Simulation summary

With LAK on r2SCAN geometries, we obtain for an O atom (bonded to 3 In and 1 Zn; 3.71 Å from the defect) at an O vacancy (charge +2; the missing O was bonded to 2 Ga and 3 Zn; nearest metals Zn at 2.1 Å, Ga at 2.2 Å, Zn at 2.4 Å, Zn at 2.4 Å and Ga at 2.8 Å) in amorphous InGaZnO4 of low density (5.53 g/cm³) (remark: such values missed their lab check; a learned potential made the glass; includes a lasting rearrangement of the glass; the sign means little, as η is near 1) a quadrupole coupling C_Q of ¹⁷O of 3.07 MHz.